r²SCAN+D3(BJ) predicts that a 2D slab of rhombohedral NbPo2H (space group R3m) (thickness 1 layer) has an IP of 4.52 eV.
hybrid DFT (HSE06) predicts that a 2D slab of GaAlS3 has an IP of 7.43 eV.
HISS gives the (100) surface of MgSnN2 (space group Pna21) (8.9 Å film) an IP of 5.70 eV.
DFT (r2SCAN) gives a 2D slab of ordered In0.75Ga0.25Se0.75S0.25 (remark: doubtful) an IP of 6.12 eV.
HISS+SOC predicts that a (110) slab of TaOsSb (≈13-Å-thick layer, indices in the ordered crystal's lattice basis) has an IP of 4.41 eV.
DFT (r2SCAN) predicts that the (010) face of monoclinic ordered Cd0.6Zn0.4Te (space group Cm) (4.5 Å thick film) has an IP of 5.62 eV.
DFT (PBEsol) gives a 2D slab of ordered Hf0.4Zr0.6S1.4Se0.6 (remark: doubtful: it relaxed to a cell whose proportions differ from the given one's by over 8%) an IP of 5.88 eV.
DFT (PBEsol) predicts that the (010) face of orthorhombic InBiTe (space group Pnma) (6.7 Å thick film) has an IP of 4.07 eV.
DFT (PBEsol) gives the (10-10) face of rhombohedral Cs4BeP2 (space group R-3m) (5.2 Å thick film) an IP of 1.38 eV.
HSEsol gives the (100) surface of Ca2MoO5 (space group C2) (4.3 Å film) an IP of 5.72 eV.
hybrid DFT (HSE06) predicts that the (11-20) face of trigonal Sr2Ag2PBi (space group P3m1) (4.6 Å thick film) has an IP of 3.56 eV.
MVS gives the (10-11) face of trigonal CaIr2O6 (space group P-31m) (9.9 Å thick film) (remark: doubtful) an IP of 5.49 eV.
DFT (PBEsol) predicts that the (001) face of tetragonal Ra2GeO4 (space group I4/mmm) (20.0 Å thick film) has an IP of 2.90 eV.
DFT (r2SCAN) gives the (11-20) face of trigonal CsHgInCl6 (space group P312) (10.1 Å thick film) an IP of 7.73 eV.
LDA+U gives the (010) face of monoclinic TiSiO4 (space group P21/c) (8.8 Å thick film) an IP of 7.89 eV.
HSE06+D3(BJ) predicts that a 2D slab of monoclinic ordered W0.4Mo0.6S1.2Se0.8 (space group Cm) (N = 2 layers) has an IP of 5.63 eV.
hybrid DFT (HSE06) gives the (100) face of tetragonal Cs4RhO4 (space group I4/m) (8.6 Å thick film) (remark: not the ground state) an IP of 2.87 eV.
hybrid DFT (HSE06) gives the (10-10) face of hexagonal Na3Ba3AsSb2 (space group P-62m) (7.2 Å thick film) an IP of 3.10 eV.
SCAN+rVV10 predicts that the (010) face of monoclinic SrSbO2Cl (space group P21/m) (6.2 Å thick film) has an IP of 5.52 eV.
HSEsol predicts that a (100) slab of Rb2MgHF3 (thickness ≈ 10 Å, indexed as {100} in the underlying tetragonal cell, K substituted for the outermost Rb) has an IP of 5.61 eV.
rSCAN predicts that the (11-20) surface of In5NP3As (space group R3m) (8.1 Å film) has an IP of 5.48 eV.
vdW-DF2 predicts that the (11-20) face of rhombohedral Mg2Pb2SnS5 (space group R3m) (7.9 Å thick film) (remark: doubtful: the cells may differ in a second way, such as a distortion that only some of them made, so their differences needn't come from the stated change) has an IP of 5.31 eV.
r²SCAN+D3(BJ)-ATM predicts that the (110) surface of Al2PAs (space group I-42d) (5.9 Å film) has an IP of 5.67 eV.
hybrid DFT (HSE06) predicts that the (110) face of monoclinic Sr2Mn2SnO8 (space group C2/m) (15.5 Å thick film) has an IP of 5.86 eV.
hybrid DFT (HSE06) gives the (11-20) surface of BaIrSbO6 (space group P312) (10.6 Å film) an IP of 6.23 eV.
DFT (PBEsol) predicts that a sheet of MnTeMoO6 has an IP of 5.79 eV.
HISS gives the (010) face of monoclinic AuBiO2 (space group P21/m) (10.9 Å thick film) an IP of 5.89 eV.
DFT (PBEsol) gives the (10-10) surface of SnSiGe2 (space group P-3m1) (10.7 Å film, hydrogen-capped) an IP of 4.34 eV.
hybrid DFT (HSE06) predicts that the (10-10) surface of KCoCl3 (space group P63/mmc) (17.7 Å film) has an IP of 6.70 eV.
r²SCAN+rVV10 predicts that the (11-20) surface of Y2CS (space group P63/mmc) (3.7 Å film) has an IP of 3.33 eV.
HLE16 gives the (110) surface of BeCdSe2 (space group I-42d) (8.0 Å film) an IP of 7.34 eV.
DFT (PBEsol) gives arsenic incorporated on the selenium sublattice in a sheet of BiSeBr (on 1 of 12 sublattice sites) (remark: doubtful) an IP of 5.96 eV.